Calculated properties

monoclinic Zr2NbVC2N2 [P2/m] (superlattice with 2/2 periodicity) was studied in PBEsol+DMFT, where its long-time d-shell moment in the paramagnet (maximum over sites) equals 0.283 μ_B, its largest instantaneous d-shell magnetic moment equals 1.785 μ_B and its m*/m_band equals 1.200. tetragonal Mn2FeIr2CoAl2 [P-4m2] was studied in PBEsol+DMFT, where its long-time d-shell moment in the paramagnet (maximum over sites) equals 3.395 μ_B and its largest instantaneous d-shell magnetic moment equals 3.597 μ_B.